Simulation summary

Fe₆PtPd (space group Cm, #8) by DFT (PBEsol) → net magnetic moment 2.06 μB/atom
Ti₂W₃O₁₂ (space group Pbcn, #60), at the lattice parameters of In₂W₃O₁₂ by r2SCAN+D3(BJ)-ATM → net magnetic moment 0.12 μB/atom
TaVSi₆C₈ (space group Pm, #6), +3% uniaxial strain parallel to [100] by LAK → net magnetic moment 0.10 μB/atom
Ca3FeNb2O9 (space group P-3m1), at 6 GPa by DFT (PBEsol) (remark: doubtful: the run may have ended in a false, metastable or unconverged electronic or spin state) → net magnetic moment 0.27 μB/atom
Co₃AgCu₄ (space group Pmm2, #25), at the lattice parameters of Pt₃AgCu₄ by HSE06 hybrid DFT → net magnetic moment 0.75 μB/atom
CsMnVF₆ (space group P312, #149) by DFT-LDA → net magnetic moment 0.78 μB/atom
MgMnTeO₆ (space group P312, #149), P = 6 GPa by mTASK (remark: not the ground state) → net magnetic moment 0.33 μB/atom
bcc iron (space group Im3̄m, #229) by r2SCAN meta-GGA → net magnetic moment 2.64 μB/atom; vs expt.: saturation moment per atom 2.22 μB (ground state)